Relaxed structures from a DFT study of interstitial O near the interface of amorphous SiO2 on amorphous InGaZnO4

They can include metastable forms and reference structures, such as a clean host or a free molecule. Learned potentials proposed many of the starting structures, and made any amorphous part.

A periodic cell (Ga20In20O151Si35Zn20, charge -1, net moment 1 μB), relaxed in r2SCAN:
246
Lattice="11 0 0 0 11 0 0 0 26.3236" pbc="T T T"
O 4.797 10.34 0.019
O 7.611 9.954 0.146
Si 9.297 10.053 0.121
O 6.759 1.906 0.379
O 9.741 0.524 0.466
O 1.482 7.497 0.504
O 4.65 3.716 0.562
Zn 0.445 5.772 0.589
Ga 6.311 0.175 0.722
Zn 8.863 2.149 0.652
O 2.144 2.535 0.751
O 2.128 10.486 0.806
In 5.38 5.782 0.905
O 9.541 6.029 0.991
O 6.641 7.433 1.161
O 9.939 9.002 1.207
Zn 2.979 3.873 2.007
In 8.602 7.492 2.028
Ga 0.743 8.641 1.987
In 1.888 0.982 2.203
O 9.062 3.263 2.204
O 1.066 4.783 2.229
O 6.23 10.935 2.515
O 4.291 5.353 2.656
Ga 10.708 3.644 2.887
O 2.36 8.289 2.942
Zn 5.075 9.466 3.129
O 6.029 2.902 3.179
O 10.692 7.456 3.166
O 0.691 10.264 3.189
O 3.57 10.796 3.244
O 0.466 2.037 3.313
O 3.153 2.467 3.451
Zn 7.883 2.546 3.531
Zn 3.53 6.923 3.612
O 8.056 8.556 3.733
Ga 5.599 4.577 3.792
In 4.994 1.264 3.911
O 7.091 5.647 3.914
Zn 0.711 5.992 3.995
Ga 2.273 9.772 4.099
Zn 7.505 10.365 4.102
O 5.051 7.953 4.247
O 8.607 0.932 4.313
O 10.381 4.524 4.543
In 10.711 0.648 4.684
In 9.845 8.319 4.905
O 2.389 6.108 4.95
Zn 6.807 7.377 4.981
O 5.698 10.531 5.004
Ga 2.647 2.199 5.239
O 1.832 0.553 5.395
In 8.434 4.949 5.44
O 4.831 4.61 5.462
O 7.38 3.145 5.597
O 2.693 9.007 5.719
O 4.386 1.904 5.91
O 8.595 6.953 5.921
O 10.493 9.961 5.918
O 0.168 7.092 6.089
Zn 4.804 9.06 6.053
O 7.625 10.224 6.191
O 1.961 3.562 6.298
Ga 3.218 5.016 6.281
O 10.28 1.903 6.367
Zn 10.969 3.735 6.367
In 8.18 1.316 6.518
Ga 1.872 7.546 6.533
Ga 5.713 3.49 6.734
O 6.184 7.91 6.937
O 9.547 4.819 7.324
In 2.073 10.53 7.276
O 2.929 6.369 7.466
Ga 9.962 6.72 7.504
O 6.289 1.784 7.583
O 6.691 4.91 7.643
O 4.264 10.127 7.632
Ga 4.656 0.931 7.712
Ga 7.456 9.085 7.758
O 4.125 3.939 7.916
Zn 10.082 9.951 7.856
O 2.885 1.312 8.19
O 9.159 8.274 8.192
O 1.588 8.666 8.183
Zn 10.553 1.777 8.428
O 0.457 0.098 8.526
O 8.678 2.308 8.473
Ga 2.533 3.08 8.47
Zn 5.842 6.715 8.483
O 8.21 10.767 8.539
Ga 8.004 4.038 8.623
O 0.703 3.375 8.765
O 0.283 6.309 8.832
Ga 7.1 1.27 9.386
In 2.27 6.975 9.418
O 4.322 7.597 9.513
O 6.764 8.803 9.521
Ga 10.789 4.757 9.643
O 5.211 0.644 9.683
In 4.781 9.566 9.775
O 6.724 3.189 9.884
Zn 4.97 4.091 9.851
O 8.951 4.928 9.95
Zn 1.011 9.681 10.019
O 3.257 3.033 10.268
O 6.223 5.98 10.434
O 3.421 5.554 10.588
In 8.376 9.604 10.628
O 2.898 10.139 10.759
O 10.344 10.304 10.809
In 3.241 1.131 10.979
O 7.764 0.718 11.078
O 1.421 8.032 11.122
Ga 7.92 5.88 11.21
O 0.56 4.995 11.31
Ga 4.719 6.699 11.316
O 9.817 2.56 11.356
Zn 2.374 4.23 11.522
O 9.009 7.294 11.593
Ga 10.58 0.905 11.737
In 7.761 2.776 11.765
O 1.304 1.582 11.907
O 4.738 8.46 12.05
In 0.144 6.909 12.334
O 5.717 2.552 12.355
Zn 10.617 3.84 12.596
O 7.599 4.716 12.6
O 7.506 9.416 12.565
In 2.7 8.926 12.757
O 3.634 1.125 13.07
O 4.545 5.704 13.079
Zn 7.904 0.257 13.197
O 9.93 0.075 13.326
O 2.168 6.861 13.416
Zn 8.508 7.982 13.432
Si 5.149 1.548 13.538
O 2.428 4.151 13.458
Ga 5.78 9.215 13.472
O 5.96 0.132 13.606
O 10.245 5.498 13.632
O 10.394 8.413 13.65
O 1.363 10.188 13.755
O 8.21 2.103 13.898
In 5.961 4.231 13.908
Si 3.091 5.604 13.894
In 1.878 1.979 13.953
O 10.85 2.665 14.117
Si 10.811 9.916 14.092
O 6.741 7.859 14.411
O 4.097 9.232 14.496
O 5.16 2.52 14.805
Si 9.425 2.522 14.902
Si 9.749 5.431 15.171
O 8.682 6.637 15.446
O 9.049 4.006 15.468
O 6.326 5.389 15.501
O 3.397 5.63 15.484
Si 7.042 6.786 15.614
O 10.331 10.043 15.648
O 2.13 2.029 15.932
O 0.036 5.606 16.127
Si 4.061 9.711 16.061
O 9.647 1.541 16.165
O 5.369 10.63 16.27
O 2.739 10.526 16.492
Si 9.473 0.001 16.622
O 7.883 10.707 16.57
Si 3.594 5.118 17.009
O 6.662 7.439 17.046
Si 2.481 1.023 17.109
O 4.423 3.756 17.059
O 4.221 8.476 17.08
Si 6.498 0.187 17.262
O 6.335 1.794 17.404
O 2.102 4.933 17.645
Si 0.577 5.471 17.627
Si 4.979 2.532 17.925
Si 5.26 7.516 17.858
O 3.8 1.428 17.982
O 4.451 6.128 17.953
O 9.98 10.757 18.132
O 1.285 0.993 18.2
O 0.545 6.967 18.265
O 10.598 4.515 18.504
O 6.38 10.563 18.757
Si 10.943 0.707 19.017
O 10.072 2.044 19.304
O 5.707 8.081 19.322
O 5.351 3.087 19.412
O 2.569 8.088 19.602
Si 1.121 7.361 19.708
Si 10.341 3.554 19.778
Si 5.822 9.601 19.915
O 0.315 0.007 20.419
O 3.111 4.004 20.428
O 4.297 9.944 20.365
O 0.125 8.376 20.481
O 1.31 6.012 20.568
O 0.651 3.495 20.714
Si 4.693 3.834 20.663
O 9.111 4.096 20.71
O 5.259 5.341 20.874
Si 3.295 8.791 20.877
Si 1.768 4.567 21.099
Si 0.578 9.702 21.315
O 6.696 9.752 21.26
O 4.026 7.624 21.746
O 2.136 9.521 21.734
O 4.945 2.982 22.013
Si 5.011 6.388 22.08
Si 8.808 3.944 22.294
O 6.479 6.95 22.407
O 7.526 3.001 22.531
O 1.933 4.724 22.692
O 10.772 9.834 22.686
Si 6.711 10.327 22.795
O 6.042 0.801 22.871
O 8.897 8.015 22.868
Si 6.088 2.4 22.99
O 10.14 3.402 23.028
O 8.515 5.387 23.039
O 8.287 10.571 23.138
Si 7.835 6.868 23.239
O 4.383 5.557 23.351
Si 9.413 9.46 23.431
O 6.042 9.316 23.838
Si 2.914 5.09 23.91
O 5.753 2.866 24.505
Si 10.569 3.431 24.598
O 2.353 6.396 24.7
O 0.749 2.354 24.834
O 2.951 3.742 24.821
O 7.547 6.918 24.84
O 9.721 9.416 25.009
O 3.023 0.967 25.137
O 2.843 9.115 25.102
O 10.908 4.931 25.165
O 9.149 3.162 25.368
Si 2.256 2.394 25.457
In 8.699 5.269 25.643
Si 2.713 7.605 25.731
In 6.15 8.457 25.677
Si 3.184 10.512 25.913
Si 5.953 3.2 26.075
O 4.263 7.281 26.223
O 6.861 4.556 26.275

A periodic cell (Ga20In20O151Si35Zn20), relaxed in r2SCAN:
246
Lattice="11 0 0 0 11 0 0 0 26.3236" pbc="T T T"
O 6.867 4.573 -0.002
Si 9.313 10.105 0.088
O 4.729 10.315 0.063
O 7.619 10.005 0.159
O 9.768 0.577 0.413
O 6.704 1.92 0.39
O 1.544 7.495 0.524
Zn 8.817 2.159 0.581
O 4.625 3.792 0.565
Zn 0.456 5.801 0.562
Ga 6.263 0.184 0.711
O 2.134 2.535 0.711
O 2.07 10.455 0.805
In 5.412 5.832 0.95
O 9.556 6.047 0.991
O 6.675 7.488 1.14
O 10.002 9.067 1.158
In 8.662 7.594 1.921
Ga 0.897 8.757 1.902
Zn 2.996 3.909 1.958
O 9.028 3.252 2.144
In 1.857 1.044 2.183
O 1.053 4.761 2.183
O 6.034 10.834 2.472
O 4.287 5.45 2.681
Zn 4.585 9.446 2.678
Ga 10.661 3.649 2.838
O 2.665 8.501 2.834
O 5.976 2.897 3.139
O 10.904 7.526 3.1
O 0.699 10.291 3.142
O 0.424 2.059 3.344
O 3.474 10.974 3.307
O 3.126 2.558 3.403
Zn 7.84 2.568 3.462
Zn 3.655 7.047 3.727
O 8.157 8.616 3.66
Ga 5.55 4.557 3.793
Zn 7.391 10.357 3.839
O 6.998 5.705 3.865
Zn 0.781 5.948 3.864
In 4.989 1.272 3.992
O 8.536 0.893 4.244
O 5.104 8.301 4.228
Ga 2.222 9.896 4.155
O 10.275 4.625 4.427
In 10.619 0.597 4.655
Zn 6.785 7.481 4.798
In 9.917 8.201 4.836
O 2.382 6.228 4.918
Ga 2.498 2.243 5.128
O 6.147 10.972 5.231
O 1.713 0.586 5.407
O 4.737 4.667 5.438
In 8.352 5.062 5.389
O 7.269 3.275 5.509
O 2.642 9.076 5.707
O 10.559 9.842 5.819
O 4.172 1.886 5.907
O 8.48 7.078 5.898
O 1.746 3.654 6.044
Zn 5.103 9.411 5.968
O 0.194 7.004 6.119
Zn 10.815 3.679 6.169
Ga 3.061 4.996 6.242
In 7.897 1.418 6.313
O 10.103 1.88 6.265
Ga 1.919 7.571 6.46
Ga 5.545 3.645 6.789
O 6.114 7.902 6.906
O 9.471 4.769 7.239
In 2.064 10.548 7.271
O 3.152 6.505 7.376
O 8.268 10.048 7.405
O 6.048 2.082 7.645
Ga 10.177 6.494 7.586
O 4.238 10.191 7.559
Ga 4.561 1.017 7.672
O 6.572 4.972 7.697
Zn 10.255 9.602 7.748
O 7.213 0.009 7.761
O 3.837 4.032 7.773
Ga 7.586 8.356 7.91
Zn 5.205 6.512 8.018
O 1.52 8.618 8.155
Zn 10.461 1.689 8.257
O 0.368 0.006 8.45
O 2.829 1.311 8.367
O 8.578 2.247 8.358
O 9.351 7.934 8.376
Ga 2.523 3.103 8.647
Ga 7.95 4.023 8.606
O 0.525 5.986 8.775
O 0.676 3.183 8.871
Ga 7.012 1.298 9.315
In 2.3 7.009 9.409
O 4.422 7.573 9.499
O 6.948 8.831 9.608
O 5.167 0.645 9.687
Ga 10.806 4.581 9.728
In 4.905 9.558 9.668
O 8.972 4.947 9.881
O 6.854 3.137 9.96
Zn 1.021 9.685 10.025
O 3.373 3.099 10.385
Zn 5.19 3.884 10.569
O 3.275 5.717 10.739
O 6.159 5.705 10.737
O 2.938 10.064 10.696
O 10.349 10.272 10.806
O 7.792 0.572 10.85
In 3.225 1.08 10.896
In 8.425 9.481 10.918
O 1.379 8.029 11.118
Ga 7.937 5.736 11.279
Ga 4.735 6.699 11.341
O 9.831 2.505 11.371
O 0.501 4.94 11.391
Zn 2.348 4.278 11.586
Ga 10.614 0.862 11.738
O 8.925 7.235 11.694
In 7.811 2.51 11.822
O 1.329 1.538 11.873
O 4.801 8.454 12.054
O 5.708 2.559 12.265
In 0.202 6.881 12.39
Zn 10.474 3.846 12.652
O 7.786 4.499 12.657
In 2.737 8.907 12.719
O 7.612 9.42 12.854
O 3.633 1.132 13.008
O 4.585 5.64 13.141
O 9.971 0.047 13.343
O 2.218 6.849 13.431
O 5.961 0.145 13.545
Si 5.135 1.549 13.474
O 2.433 4.143 13.514
Ga 5.79 9.175 13.52
Zn 8.538 7.839 13.592
Zn 7.952 0.148 13.695
O 10.249 5.517 13.685
O 10.425 8.387 13.671
O 1.405 10.154 13.744
In 1.896 1.99 13.924
In 6.068 4.233 13.937
Si 3.128 5.585 13.941
O 8.232 2.035 14.023
O 10.858 2.655 14.125
Si 10.861 9.886 14.105
O 6.664 7.742 14.453
O 4.115 9.218 14.496
O 5.202 2.524 14.731
Si 9.479 2.515 14.976
Si 9.776 5.433 15.223
O 9.093 3.999 15.525
O 3.411 5.651 15.533
O 8.684 6.637 15.465
O 6.391 5.295 15.6
Si 7.03 6.731 15.681
O 10.365 10.029 15.662
O 2.159 1.984 15.902
Si 4.085 9.685 16.066
O 9.742 1.535 16.227
O 0.068 5.636 16.151
O 5.404 10.607 16.24
O 2.763 10.491 16.5
O 7.912 10.75 16.488
Si 9.519 10.989 16.645
Si 3.603 5.109 17.046
Si 2.491 0.993 17.096
O 4.416 3.734 17.059
O 6.688 7.397 17.108
O 4.265 8.456 17.087
Si 6.519 0.183 17.239
O 6.332 1.783 17.399
O 2.111 4.928 17.681
Si 0.596 5.488 17.656
Si 4.974 2.518 17.936
Si 5.276 7.496 17.903
O 3.802 1.405 17.981
O 4.466 6.108 17.997
O 1.275 0.958 18.163
O 9.964 10.731 18.167
O 0.559 6.987 18.279
O 10.595 4.53 18.5
O 6.434 10.526 18.719
Si 10.95 0.704 19.019
O 10.087 2.049 19.281
O 5.345 3.078 19.419
O 5.72 8.079 19.357
O 2.584 8.105 19.603
Si 1.135 7.384 19.721
Si 10.343 3.557 19.765
Si 5.843 9.614 19.908
O 4.314 9.967 20.338
O 0.338 0.035 20.428
O 3.117 4.032 20.427
O 0.145 8.405 20.49
O 1.314 6.032 20.577
O 0.654 3.509 20.699
Si 4.696 3.848 20.664
O 9.101 4.092 20.682
O 5.279 5.351 20.871
Si 3.316 8.816 20.87
Si 1.768 4.582 21.096
Si 0.605 9.729 21.321
O 6.702 9.801 21.257
O 4.038 7.645 21.743
O 2.165 9.552 21.733
O 4.933 3.004 22.022
Si 5.017 6.402 22.072
Si 8.805 3.968 22.268
O 6.475 6.978 22.419
O 7.514 3.043 22.529
O 1.925 4.731 22.691
O 10.797 9.858 22.692
O 8.892 8.055 22.834
Si 6.726 10.377 22.79
O 6.047 0.842 22.898
Si 6.084 2.443 23.001
O 10.14 3.424 22.996
O 8.534 5.421 22.994
O 8.306 10.62 23.107
Si 7.853 6.891 23.213
O 4.381 5.564 23.336
Si 9.418 9.494 23.401
O 6.063 9.369 23.843
Si 2.928 5.065 23.898
O 5.753 2.922 24.516
Si 10.553 3.447 24.566
O 2.373 6.346 24.739
O 0.723 2.359 24.803
O 2.966 3.695 24.777
O 7.582 6.93 24.823
O 9.694 9.437 24.983
O 2.972 0.93 25.121
O 2.818 9.092 25.08
O 10.894 4.939 25.158
O 9.117 3.185 25.316
Si 2.229 2.378 25.418
In 8.697 5.28 25.644
In 6.193 8.464 25.643
Si 2.751 7.584 25.72
Si 3.13 10.486 25.897
Si 5.927 3.244 26.09
O 4.306 7.305 26.206

A periodic cell (Ga20In20O151Si35Zn20), relaxed in r2SCAN:
246
Lattice="11 0 0 0 11 0 0 0 26.3236" pbc="T T T"
O 4.787 10.331 0.028
Si 9.345 10.099 0.074
O 7.652 10.005 0.159
O 9.812 0.576 0.352
O 6.75 1.923 0.406
Zn 8.88 2.158 0.543
O 1.586 7.515 0.508
O 4.665 3.79 0.566
Zn 0.486 5.826 0.553
Ga 6.305 0.184 0.726
O 2.19 2.532 0.708
O 2.142 10.454 0.8
In 5.444 5.836 0.945
O 9.585 6.078 0.971
O 6.689 7.505 1.141
O 10.033 9.086 1.164
In 8.677 7.616 1.904
Ga 0.964 8.77 1.889
Zn 3.043 3.909 1.958
O 9.089 3.282 2.09
In 1.943 1.039 2.183
O 1.106 4.773 2.158
O 6.086 10.816 2.488
O 4.33 5.449 2.682
Zn 4.656 9.421 2.733
Ga 10.72 3.655 2.811
O 2.746 8.499 2.835
O 6.01 2.888 3.129
O 10.982 7.532 3.069
O 0.773 10.299 3.119
O 0.476 2.06 3.286
Zn 7.87 2.532 3.332
O 3.543 10.966 3.334
O 3.182 2.557 3.413
O 8.192 8.598 3.674
Ga 5.59 4.551 3.797
Zn 0.842 5.953 3.84
Zn 3.705 7.036 3.752
O 7.037 5.699 3.864
Zn 7.447 10.349 3.873
In 5.054 1.259 4.021
O 8.589 0.916 4.158
Ga 2.27 9.889 4.159
O 5.168 8.268 4.289
O 10.345 4.621 4.406
In 10.675 0.645 4.619
In 9.983 8.204 4.789
O 2.415 6.225 4.928
Zn 6.863 7.457 4.865
Ga 2.57 2.251 5.145
In 8.41 4.995 5.334
O 6.198 10.952 5.269
O 1.775 0.6 5.404
O 4.775 4.653 5.438
O 7.25 3.265 5.508
O 2.662 9.062 5.711
O 10.613 9.875 5.734
O 4.253 1.92 5.941
O 8.602 6.996 5.862
Zn 5.127 9.38 5.999
O 1.812 3.652 6.066
O 0.207 7.044 6.125
O 10.171 1.958 6.217
Zn 10.888 3.755 6.208
Ga 3.119 4.995 6.245
In 7.979 1.453 6.255
Ga 1.929 7.566 6.484
Ga 5.564 3.532 6.761
O 6.186 7.908 6.985
O 8.425 10.592 7.102
O 9.464 4.776 7.246
In 2.082 10.54 7.268
O 3.131 6.468 7.405
Ga 10.001 6.615 7.492
O 6.172 1.894 7.592
Zn 10.174 9.736 7.639
O 4.254 10.152 7.578
Ga 4.596 0.958 7.735
O 6.543 4.887 7.707
O 3.902 3.996 7.789
Zn 5.241 6.45 8.066
Zn 10.489 1.718 8.219
O 1.562 8.639 8.168
Ga 7.419 8.553 8.17
O 7.444 10.486 8.203
O 9.218 8.138 8.291
O 0.373 0.024 8.425
O 2.844 1.308 8.363
O 8.587 2.188 8.354
Ga 2.532 3.108 8.618
Ga 7.93 3.972 8.607
O 0.679 3.27 8.809
O 0.351 6.156 8.765
Ga 7.034 1.233 9.318
In 2.237 7.001 9.406
O 4.382 7.538 9.497
Ga 10.757 4.671 9.647
O 5.166 0.602 9.686
In 4.822 9.518 9.815
O 6.829 3.072 9.943
O 8.909 4.935 9.877
O 6.834 8.669 9.924
Zn 0.957 9.663 9.981
O 3.339 3.093 10.38
Zn 5.17 3.834 10.554
O 3.189 5.716 10.744
O 6.098 5.659 10.722
O 2.883 10.072 10.718
O 10.312 10.279 10.796
O 7.743 0.553 10.912
In 3.15 1.086 10.897
In 8.4 9.496 11.027
O 1.332 8.039 11.123
O 0.442 4.944 11.34
Ga 7.879 5.726 11.275
Ga 4.678 6.666 11.328
O 9.772 2.487 11.372
Zn 2.278 4.258 11.569
Ga 10.565 0.859 11.745
O 8.886 7.21 11.718
In 7.761 2.491 11.842
O 1.273 1.56 11.869
O 4.735 8.439 12.055
O 5.655 2.553 12.264
In 0.15 6.87 12.368
Zn 10.438 3.836 12.612
O 7.728 4.49 12.656
In 2.674 8.894 12.734
O 3.574 1.126 13.001
O 7.59 9.408 12.966
O 4.533 5.625 13.126
O 9.918 0.036 13.346
O 2.166 6.84 13.435
O 5.902 0.131 13.527
Si 5.078 1.535 13.465
O 2.377 4.136 13.502
Ga 5.745 9.144 13.53
Zn 8.507 7.796 13.623
O 10.23 5.494 13.678
O 10.398 8.38 13.666
O 1.363 10.168 13.744
Zn 7.888 0.144 13.798
In 1.848 1.987 13.929
In 6.007 4.218 13.931
Si 3.077 5.574 13.93
O 8.186 2.034 14.051
O 10.816 2.653 14.107
Si 10.821 9.881 14.102
O 6.571 7.66 14.426
O 4.072 9.201 14.501
O 5.146 2.504 14.727
Si 9.451 2.517 14.978
Si 9.752 5.426 15.214
O 8.638 6.622 15.432
O 9.079 3.997 15.541
O 3.385 5.631 15.519
O 6.37 5.235 15.615
Si 6.978 6.686 15.665
O 10.344 10.02 15.666
O 2.119 1.98 15.908
Si 4.056 9.676 16.068
O 9.735 1.535 16.226
O 0.032 5.663 16.151
O 5.383 10.591 16.227
O 7.891 10.762 16.442
O 2.739 10.488 16.5
Si 9.502 10.991 16.639
Si 3.576 5.099 17.036
Si 2.463 0.987 17.099
O 4.387 3.724 17.061
O 6.656 7.374 17.087
O 4.241 8.455 17.096
Si 6.501 0.175 17.217
O 6.305 1.772 17.382
Si 0.574 5.494 17.65
O 2.083 4.918 17.667
Si 4.952 2.508 17.931
Si 5.253 7.485 17.896
O 3.777 1.397 17.98
O 4.435 6.101 17.987
O 1.249 0.938 18.168
O 9.922 10.736 18.169
O 0.56 6.989 18.283
O 10.574 4.536 18.493
O 6.448 10.509 18.693
Si 10.921 0.698 19.022
O 10.072 2.053 19.284
O 5.72 8.069 19.345
O 5.344 3.062 19.411
O 2.596 8.109 19.593
Si 1.153 7.378 19.719
Si 10.338 3.562 19.761
Si 5.857 9.606 19.891
O 4.333 9.971 20.321
O 0.303 0.024 20.43
O 3.125 3.996 20.438
O 0.163 8.391 20.499
O 1.349 6.024 20.568
O 0.658 3.51 20.681
Si 4.708 3.838 20.661
O 9.107 4.103 20.688
O 5.271 5.352 20.843
Si 3.33 8.825 20.856
Si 1.779 4.569 21.093
O 6.724 9.798 21.234
Si 0.613 9.724 21.32
O 4.054 7.656 21.731
O 2.18 9.573 21.711
O 4.977 3.01 22.023
Si 5.027 6.404 22.048
Si 8.83 3.966 22.275
O 6.493 6.961 22.392
O 7.556 3.022 22.54
O 1.933 4.722 22.689
O 10.824 9.837 22.703
O 8.906 8.04 22.819
Si 6.752 10.368 22.77
O 6.073 0.833 22.887
Si 6.118 2.433 23.003
O 10.183 3.439 22.984
O 8.545 5.411 23.011
O 8.332 10.606 23.092
Si 7.859 6.885 23.207
O 4.394 5.566 23.312
Si 9.435 9.473 23.395
O 6.092 9.351 23.816
Si 2.945 5.07 23.886
O 5.791 2.905 24.522
Si 10.594 3.465 24.556
O 2.396 6.36 24.72
O 0.76 2.376 24.805
O 3.001 3.708 24.776
O 7.585 6.933 24.815
O 9.702 9.398 24.978
O 3.009 0.938 25.105
O 2.868 9.102 25.061
O 10.928 4.955 25.152
O 9.15 3.201 25.291
Si 2.269 2.386 25.415
In 8.727 5.292 25.632
In 6.211 8.478 25.634
Si 2.789 7.594 25.7
Si 3.184 10.494 25.879
Si 5.969 3.241 26.094
O 4.341 7.301 26.184
O 6.903 4.576 26.32

A periodic cell (Ga20In20O151Si35Zn20), relaxed in r2SCAN:
246
Lattice="11 0 0 0 11 0 0 0 26.3236" pbc="T T T"
Si 9.34 10.095 0.093
O 4.762 10.305 0.06
O 7.647 9.99 0.153
O 9.784 0.571 0.416
O 6.746 1.919 0.384
O 1.571 7.495 0.516
Zn 8.869 2.171 0.607
O 4.662 3.779 0.552
Zn 0.485 5.795 0.577
Ga 6.303 0.184 0.686
O 2.182 2.524 0.711
O 2.118 10.451 0.803
In 5.44 5.819 0.93
O 9.583 6.047 0.978
O 6.692 7.482 1.144
O 10.026 9.062 1.17
In 8.683 7.58 1.916
Ga 0.937 8.74 1.903
Zn 3.019 3.905 1.958
In 1.919 1.027 2.189
O 9.072 3.279 2.162
O 1.093 4.764 2.193
O 6.079 10.813 2.445
Zn 4.623 9.409 2.598
O 4.323 5.427 2.665
O 2.733 8.486 2.814
Ga 10.718 3.642 2.852
O 6.03 2.892 3.135
O 10.971 7.501 3.091
O 0.757 10.264 3.143
O 0.47 2.04 3.3
O 3.548 10.947 3.311
O 3.161 2.557 3.413
Zn 7.888 2.545 3.465
Zn 3.665 7.008 3.716
O 8.214 8.598 3.666
Ga 5.58 4.548 3.781
Zn 7.49 10.359 3.753
O 7.065 5.64 3.872
Zn 0.809 5.932 3.932
In 5.063 1.249 3.965
O 5.199 8.208 4.12
Ga 2.282 9.87 4.149
O 8.623 0.883 4.183
O 10.39 4.537 4.499
In 10.676 0.647 4.656
Zn 6.895 7.404 4.821
In 10.003 8.231 4.809
O 2.443 6.176 4.935
Ga 2.587 2.255 5.156
O 6.273 10.972 5.183
O 1.781 0.6 5.364
O 4.799 4.671 5.447
In 8.441 4.962 5.368
O 7.312 3.185 5.553
O 2.658 9.048 5.713
Zn 5.191 9.301 5.719
O 8.624 6.984 5.816
O 10.63 9.885 5.82
O 4.308 1.986 5.866
O 0.213 6.999 6.093
O 1.875 3.603 6.243
In 7.918 1.243 6.327
O 10.115 1.873 6.316
Ga 3.172 5.018 6.288
Zn 10.878 3.668 6.355
Ga 1.907 7.565 6.532
Ga 5.662 3.558 6.702
O 6.212 7.917 6.889
In 1.842 10.495 7.226
O 9.448 4.795 7.288
O 4.756 10.33 7.251
O 3.056 6.435 7.451
Ga 10.022 6.641 7.512
O 8.142 10.506 7.467
O 6.149 1.901 7.601
Ga 4.494 1.108 7.656
O 6.582 4.936 7.675
Zn 9.999 9.822 7.691
O 3.991 3.913 7.893
Ga 7.462 8.836 7.877
O 2.718 1.278 8.072
O 3.711 9.698 8.066
O 1.393 8.582 8.179
Zn 5.589 6.626 8.328
O 9.17 8.113 8.279
Zn 10.329 1.675 8.357
O 8.477 2.231 8.449
Ga 2.381 3.039 8.435
O 0.269 0.016 8.524
Ga 7.937 4.033 8.611
O 0.547 3.254 8.723
O 0.365 6.134 8.78
Ga 6.806 1.45 9.386
In 2.28 6.964 9.405
O 4.998 0.697 9.641
O 4.359 7.569 9.584
O 6.822 9.056 9.611
Ga 10.761 4.665 9.66
Zn 4.831 4.109 9.841
O 6.608 3.276 9.933
O 8.931 4.882 9.938
Zn 0.915 9.617 10.005
In 4.772 9.569 9.965
O 3.107 2.995 10.224
O 6.261 6.033 10.467
O 3.44 5.507 10.595
O 7.636 0.657 10.828
In 8.354 9.593 10.9
O 2.819 10.108 10.869
O 10.306 10.286 10.893
In 3.139 1.117 11.011
O 1.38 7.977 11.102
Ga 7.912 5.814 11.236
O 0.505 4.94 11.333
Ga 4.756 6.674 11.337
O 9.741 2.477 11.419
Zn 2.329 4.22 11.531
O 8.949 7.275 11.671
Ga 10.567 0.87 11.836
In 7.707 2.62 11.799
O 1.256 1.597 11.976
O 4.767 8.482 12.064
O 5.685 2.484 12.356
In 0.127 6.883 12.352
Zn 10.513 3.817 12.609
O 7.628 4.599 12.604
In 2.673 8.916 12.774
O 7.568 9.464 12.831
O 3.586 1.109 13.093
O 4.564 5.701 13.091
O 9.915 0.047 13.429
O 2.178 6.848 13.403
O 2.445 4.149 13.466
Ga 5.752 9.184 13.55
Si 5.097 1.524 13.559
O 10.219 5.485 13.65
Zn 8.505 7.883 13.555
O 5.916 0.116 13.663
Zn 7.901 0.19 13.727
O 10.4 8.377 13.699
O 1.355 10.159 13.799
In 5.971 4.203 13.908
Si 3.107 5.602 13.902
In 1.871 2.026 14.002
O 8.193 2.085 14.017
O 10.831 2.681 14.147
Si 10.818 9.873 14.161
O 6.643 7.747 14.415
O 4.069 9.195 14.529
O 5.118 2.521 14.803
Si 9.441 2.535 14.98
Si 9.748 5.439 15.195
O 8.649 6.637 15.425
O 9.068 4.016 15.544
O 6.345 5.293 15.549
O 3.412 5.633 15.492
Si 6.997 6.721 15.638
O 10.342 10.004 15.722
O 2.107 2.024 15.977
O 0.035 5.67 16.128
Si 4.042 9.684 16.093
O 9.707 1.536 16.22
O 5.367 10.589 16.28
O 2.731 10.514 16.512
O 7.882 10.751 16.475
Si 9.486 10.996 16.662
Si 3.588 5.109 17.019
Si 2.464 1.003 17.142
O 4.391 3.732 17.069
O 6.647 7.401 17.058
O 4.212 8.457 17.117
Si 6.5 0.177 17.247
O 6.311 1.777 17.398
O 2.09 4.945 17.639
Si 0.577 5.509 17.629
Si 4.96 2.519 17.939
Si 5.255 7.494 17.888
O 3.784 1.409 18.013
O 4.45 6.103 17.976
O 1.256 0.936 18.214
O 9.911 10.761 18.194
O 0.562 7.002 18.27
O 10.587 4.55 18.487
O 6.455 10.526 18.73
Si 10.912 0.715 19.048
O 10.069 2.075 19.291
O 5.729 8.069 19.338
O 5.358 3.086 19.413
O 2.598 8.104 19.6
Si 1.146 7.388 19.711
Si 10.347 3.584 19.76
Si 5.862 9.599 19.905
O 4.337 9.962 20.334
O 3.131 4.033 20.424
O 0.28 0.046 20.463
O 0.159 8.411 20.483
O 1.326 6.037 20.569
O 0.666 3.519 20.682
Si 4.711 3.855 20.658
O 9.122 4.129 20.695
O 5.287 5.361 20.86
Si 3.328 8.821 20.864
Si 1.781 4.587 21.087
Si 0.608 9.732 21.324
O 6.724 9.77 21.254
O 4.051 7.653 21.744
O 2.177 9.575 21.71
O 4.962 3.01 22.015
Si 5.03 6.407 22.066
Si 8.831 3.967 22.277
O 6.492 6.969 22.418
O 7.546 3.032 22.522
O 1.939 4.731 22.684
O 10.829 9.828 22.714
O 8.913 8.04 22.84
Si 6.751 10.364 22.78
O 6.075 0.834 22.867
Si 6.111 2.433 22.985
O 10.168 3.422 23
O 8.548 5.408 23.028
O 8.331 10.602 23.105
Si 7.865 6.885 23.221
O 4.398 5.563 23.327
Si 9.44 9.477 23.409
O 6.08 9.371 23.842
Si 2.945 5.063 23.889
O 5.782 2.899 24.505
Si 10.588 3.439 24.571
O 2.394 6.346 24.731
O 0.757 2.35 24.808
O 2.991 3.695 24.77
O 7.595 6.932 24.829
O 9.718 9.421 24.991
O 3.01 0.927 25.112
O 2.848 9.089 25.071
O 10.932 4.929 25.164
O 9.154 3.175 25.324
Si 2.266 2.374 25.417
In 8.732 5.276 25.628
In 6.217 8.458 25.64
Si 2.776 7.581 25.711
Si 3.164 10.482 25.886
Si 5.964 3.235 26.075
O 4.33 7.3 26.201
O 6.899 4.569 26.298
